Ag$_{3}$K$_{2}$Br$_{5}$ (C2/m)
functional: WC
mean electron mass: 0.30 electron masses

silica (P6$_{2}$22)
functional: DFT (LDA)
mean electron mass: 0.53 electron masses
observed: SiO2 (amorphous): electron mass = 0.5 m_e (film, tunnelling effective mass, thermally grown thin oxide, Fowler-Nordheim tunnelling)

Te$_{2}$O$_{2}$SeS (Pm), (001) biaxial strain, ε = +2%
functional: r2SCAN+D3(BJ)
mean electron mass: 0.27 electron masses

C6H6BrN (P21/m), at 1.5 GPa
functional: DFT (LDA)
remark: doubtful
mean electron mass: 2.85 electron masses

NbBi$_{3}$O$_{7}$ (C222$_{1}$), (010) biaxial strain, ε = +1.6%
functional: DFT-PBEsol
mean electron mass: 0.59 electron masses

HfSn$_{4}$S$_{4}$Se$_{6}$ (P3m1)
functional: rev-vdW-DF2
mean electron mass: 0.41 electron masses

C$_{18}$H$_{14}$N$_{2}$S$_{4}$ (P2$_{1}$/c), +1% biaxial strain in (100), no Poisson relaxation
functional: r2SCAN+D4
remark: doubtful
mean electron mass: 3.55 electron masses

AsNS$_{2}$Cl$_{6}$ (Immm)
functional: rev-vdW-DF2
mean electron mass: 0.51 electron masses

NaCsPo (P4/nmm)
functional: DFT (r2SCAN)
mean electron mass: 0.20 electron masses

double perovskite La$_{2}$MgGeO$_{6}$
functional: vdW-DF-cx
mean electron mass: 2.21 electron masses

C24H16 (P21), at 2 GPa
functional: rVV10
mean electron mass: 2.31 electron masses

Pb2CdBeS4 (P3m1), on the lattice of Pb2CdBeSe4
functional: r2SCAN+rVV10
mean electron mass: 0.98 electron masses

In$_{2}$Zn$_{5}$S$_{8}$ (I$\bar{4}$m2)
functional: TM
mean electron mass: 0.18 electron masses

Li3NbS2Se2 (Cmm2), -0.8% biaxial strain in the (100) plane
functional: hybrid DFT (HSE06)
remark: doubtful
mean electron mass: 1.66 electron masses

SrTaAsO6 (P312)
functional: DFT (r2SCAN)
mean electron mass: 0.63 electron masses

Hg$_{2}$Pb$_{3}$S$_{3}$Te$_{2}$ (I$\bar{4}$m2)
functional: MS2
remark: doubtful
mean electron mass: 0.48 electron masses

ordered GaTe$_{0.25}$Se$_{0.75}$ (Cm), uniaxially strained by +2.4% along [010]
functional: r2SCAN+D3(BJ)
remark: doubtful
mean electron mass: 0.16 electron masses

NaBaTiBiO₆ (#216)
functional: DFT (r2SCAN)
mean electron mass: 0.35 electron masses

Cu$_{4}$NiU (F$\bar{4}$3m)
functional: hybrid DFT (HSE06)
remark: doubtful
mean electron mass: 4.86 electron masses

TlLiGeF$_{6}$ (F$\bar{4}$3m)
functional: DFT-PBEsol
mean electron mass: 1.87 electron masses

Al$_{7}$Sb$_{5}$As$_{2}$ (R3m), +2% biaxial strain in (0001), no Poisson relaxation
functional: DFT-PBEsol
mean electron mass: 0.14 electron masses

Ag$_{2}$CaSe$_{2}$ (P$\bar{3}$m1)
functional: DFT-PBEsol
mean electron mass: 0.08 electron masses

C$_{4}$H$_{5}$N$_{3}$O$_{5}$ (P$\bar{1}$), under an applied pressure of 1 GPa
functional: rVV10
remark: doubtful
mean electron mass: 5.39 electron masses

Ba$_{2}$CN$_{2}$H$_{2}$ (P$\bar{3}$m1)
functional: rMGGAC
mean electron mass: 1.07 electron masses